First-principles data

With AM05, we obtain for the (11-20) surface of Zr4CN3 in R-3m (8.2 Å film) (remark: doubtful: it includes the strain energy of another functional's geometry) a surface energy σ of 3.04 J m⁻².
Calculations on orthorhombic Bi3Al2Ga (010) in Imm2 (13.5 Å slab) with revPBE (remark: doubtful: it includes the strain energy of another functional's geometry) yield a surface energy σ of 0.36 J m⁻².
Calculations on hexagonal MoTiN2 (11-20) in P-6m2 (7.0 Å slab) with RPBE yield a surface energy σ of 1.26 J m⁻².
Calculations on the (11-20) surface of VSiC2 in P3m1 (4.7 Å film) with LDA (remark: doubtful: it includes the strain energy of another functional's geometry) yield a surface energy σ of 2.61 J m⁻².
Calculations on the (11-20) surface of In2AlP2As in P3m1 (4.1 Å film) with GGA-PBEsol yield a surface energy σ of 0.56 J m⁻².
Calculations on orthorhombic W5Mo (010) in Cmmm (13.5 Å slab) with GGA-PBE yield a surface energy σ of 3.24 J m⁻².
Calculations on tetragonal CuBiSeO (100) in P4/nmm (5.9 Å slab) with GGA-PBE yield a surface energy σ of 0.46 J m⁻².
Calculations on rhombohedral AgMg (11-20) in R-3m (4.5 Å slab) with PET-OMat-S (machine-learned potential) yield a surface energy σ of 0.77 J m⁻².
Calculations on tetragonal TaVC2 (110) in P4/mmm (4.4 Å slab) with GGA-PBEsol (remark: doubtful: it includes the strain energy of another functional's geometry) yield a surface energy σ of 1.87 J m⁻².
With RPBE, we obtain for orthorhombic ordered W0.5Mo1.5N (100) in Imm2 (4.2 Å slab) (remark: doubtful: it includes the strain energy of another functional's geometry) a surface energy σ of 1.82 J m⁻².
With GGA-PBEsol, we obtain for orthorhombic SnPdAg2 (100) in Pmn21 (4.7 Å slab) a surface energy σ of 0.91 J m⁻².
With r²SCAN, we obtain for rhombohedral ordered Mg0.5Zn0.5O (11-20) in R3m (9.7 Å slab) a surface energy σ of 1.35 J m⁻².
Calculations on trigonal NiCuTe2 (10-10) in P-3m1 (10.8 Å slab) with PET-OMat-S (machine-learned potential) yield a surface energy σ of 0.35 J m⁻².
With EAM (force field), we obtain for cubic AgTi3 (111) in Pm-3m (4.7 Å slab) a surface energy σ of 1.20 J m⁻².
Calculations on tetragonal Pt2LaGeSi (100) in P4/nmm (8.7 Å slab) with PW91 (remark: doubtful: it includes the strain energy of another functional's geometry) yield a surface energy σ of 1.13 J m⁻².
Calculations on trigonal VNbC (11-20) in P3m1 (4.5 Å slab) with LDA yield a surface energy σ of 3.62 J m⁻².